Computed values

When EuGe2-type barium silicide is calculated with DFT-PBEsol, the density of states within about 0.2 eV of the Fermi energy is 0.378 states/eV per atom and the average Fermi velocity is 5.831 10⁵ m/s.